Simulation summary

Compound & Space group & System & Method & Remark & Result \\
\hline
cubic Laves phase Au2Pb & - & under biaxial strain of +3.6% in the (110) plane, other dimensions fixed & r2SCAN & - & nearest-neighbor distance averaged over all atoms 3.042 Å; distance from gold to the closest atom in its first coordination shell 2.845 Å; longest Au bond length in the first coordination shell 2.947 Å \\
orthorhombic BaAg2TiSe4 & I222, No. 23 & under biaxial strain of -3% in the (010) plane, other dimensions fixed & PBEsol & - & nearest-neighbor distance averaged over all atoms 2.531 Å; distance from selenium to the closest atom in its first coordination shell 2.384 Å; longest Se bond length in the first coordination shell 2.515 Å \\
rhombohedral TiPS3 & R-3, No. 148 & under biaxial strain of +2% in the (0001) plane, other dimensions fixed & PBE+D3(BJ) & - & nearest-neighbor distance averaged over all atoms 2.161 Å; distance from phosphorus to the closest atom in its first coordination shell 2.076 Å; longest P bond length in the first coordination shell 2.207 Å \\
TaCu & R-3m & +2.25% biaxial strain in the (0001) plane, other dimensions held & PBEsol & - & nearest-neighbor distance averaged over all atoms 2.805 Å; distance from tantalum to the closest atom in its first coordination shell 2.805 Å; longest Ta bond length in the first coordination shell 2.822 Å \\
CrOI & - & sheet & PBEsol & not the ground state & nearest-neighbor distance averaged over all atoms 2.195 Å; thickness t measured between outermost atomic centres 5.641 Å; lattice constant a 3.413 Å; lattice parameter b 3.848 Å; mean bond length between the I site and its 2 nearest neighbours 2.647 Å \\
trigonal HfZrNbN3 & P-3m1, No. 164 & under biaxial strain of +3% in the (0001) plane, other dimensions fixed & PBEsol & - & nearest-neighbor distance averaged over all atoms 2.263 Å; distance from nitrogen to the closest atom in its first coordination shell 2.248 Å; longest N bond length in the first coordination shell 2.332 Å \\
anti-CdI2-type Ti2O & P-3m1 & -4.5% biaxial strain in the (0001) plane, other dimensions held & PBE & - & nearest-neighbor distance averaged over all atoms 2.101 Å; distance from oxygen to the closest atom in its first coordination shell 2.101 Å; longest O bond length in the first coordination shell 2.101 Å \\
trigonal PdNiIn3 & P3m1, No. 156 & +1.5% [0001] uniaxial strain, lateral dimensions fixed & PBEsol & - & nearest-neighbor distance averaged over all atoms 2.702 Å; distance from indium to the closest atom in its first coordination shell 2.647 Å; longest In bond length in the first coordination shell 3.318 Å \\
orthorhombic In2GaPSb2 & Imm2, No. 44 & +1.8% [100]/[001] shear strain & PBE & - & nearest-neighbor distance averaged over all atoms 2.595 Å; distance from indium to the closest atom in its first coordination shell 2.585 Å; longest In bond length in the first coordination shell 2.867 Å \\
hexagonal BaFe2S4 & P6_322, No. 182 & +2% [11-20] uniaxial strain, lateral dimensions fixed & PBEsol & - & nearest-neighbor distance averaged over all atoms 2.331 Å; distance from barium to the closest atom in its first coordination shell 3.330 Å; longest Ba bond length in the first coordination shell 3.528 Å \\
NbW2Mo & Imm2 & +3.6% shear strain between [001] and [100] & PBE & - & nearest-neighbor distance averaged over all atoms 2.713 Å; distance from tungsten to the closest atom in its first coordination shell 2.705 Å; longest W bond length in the first coordination shell 2.844 Å \\
MgZn2O3 & P63mc & +3% biaxial strain in the (10-10) plane, other dimensions held & PBE & - & nearest-neighbor distance averaged over all atoms 2.033 Å; distance from magnesium to the closest atom in its first coordination shell 2.018 Å; longest Mg bond length in the first coordination shell 2.048 Å \\